Crystal; Symmetry; System; Method; Remark; Result; observed
Zn3Pd4La2Ge3; P6/mmm; -; DFT (PBE); -; volume 19.2 Å³/atom; -
ordered AlP0.75As0.25; R3m; -; PBE0; -; "calculated widest gap near the Fermi level 2.726 eV; calculated gap between filled and empty levels 2.726 eV"; -
ordered ZrSi0.5Ge0.5; P2_1/m; Nb_Zr (next to 3 Ge and 4 Si), 6.25% Nb doping; DFT (PBE); -; density of states within about 0.4 eV of the Fermi level 0.335 states/eV per atom; -
magnesium silicon nitride; P3m1; (11-20) slab, t_film = 6.2 Å; PET-OMat-S+D3(BJ) (machine-learned potential); -; surface energy 1.38 J/m2; -
NbTi2ZrHfN5; Imm2; -; DFT-LDA; -; density of states within about 0.4 eV of the Fermi level 0.416 states/eV per atom; -
BiSb5Se3Te6; Cm; sheet, number of layers: 2; PBE+D3(BJ); -; electron affinity 4.40 eV; -
rock-salt cesium chloride; Fm-3m; (110) slab, t_film = 14.6 Å; DFT (PBE); -; ionization energy 5.50 eV; CsCl (Pm-3m): ionisation energy = 7.71 eV (photoelectric threshold)
LaSH; P4/nmm; (100) slab, t_film = 4.1 Å; r2SCAN meta-GGA; -; surface energy 0.82 J/m2; -
C14 YMg2; P6_3/mmc; Mg_Y^0, 36-site supercell; DFT (PBEsol); -; "mean outward shift of the defect site's first shell of neighbours -0.004 Å; largest shift of a host atom 0.047 Å"; -
monoclinic copper germanium sulfide; -; (010) slab, t_film = 5.7 Å; B3LYP; -; electron affinity 4.78 eV; -
rubidium hexafluorostannate; P-3m1; (11-20) slab, t_film = 9.3 Å; PW91; -; ionization energy 7.97 eV; -
InSc4Y3N8; Pm; v_Y^0 (site 3 of 3), 32-site supercell; r2SCAN meta-GGA; doubtful: the moment doesn't fit the electron count, so bands are partly filled on this k-mesh; "net spin moment of the cell 2.731 μB; largest spin moment on one atom 0.372 μB"; -
SnCdI4; C2/m; -; rev-vdW-DF2; -; "density 5.320 g/cm³; mean distance to the nearest neighbour 3.060 Å; lattice constant a 14.08 Å; lattice constant b 4.354 Å; lattice constant c 7.652 Å; β of the conventional cell 100.5 °"; -
ordered InSe0.75S0.25; P3m1; v_Se^0 (site 3 of 3), 32-atom supercell, referenced to the pure elements; r2SCAN+D3(BJ); -; formation energy 2.63 eV; -
Ge4S2SeTe; Pm; -; rev-vdW-DF2; -; "lattice constant a 4.450 Å; lattice constant b 3.866 Å; lattice constant c 10.95 Å; β of the conventional cell 90.19 °"; -
ScYAs2; P4/mmm; -; DFT (PBEsol); -; volume 21.9 Å³/atom; -
antiperovskite AlLa3C; -; -; BLYP; -; density of states within about 0.4 eV of the Fermi level 0.762 states/eV per atom; -
ReMo2TiS8; Pmm2; S_Mo^0 (site 2 of 2), 24-site supercell; PBE+D3(BJ); -; "mean outward shift of the defect site's first shell of neighbours 0.071 Å; largest shift of a host atom 0.129 Å"; -
Zn3LiNaTe4; P-43m; -; DFT (PBEsol); -; volume 27.1 Å³/atom; -
Mo2WS6; Cm; -; HSE06@PBE; -; calculated band gap 1.29 eV; -
4H-tin(IV) sulfide; P6_3mc; sheet, number of layers: 4; PBE+D3; doubtful; ionization energy 6.59 eV; SnS2 (P-3m1): ionisation energy = 6.54 eV
V2TaC3; P-62c; -; DFT (PBE); -; net magnetic moment 0.32 μB/atom; -
MnCo; Pm-3m; (110) slab, t_film = 9.9 Å; DFT (PBE); -; work function 4.74 eV; -
NiCo4Fe2; C2/m; (100) slab, t_film = 9.9 Å; DFT (PBEsol); -; surface energy 2.97 J/m2; -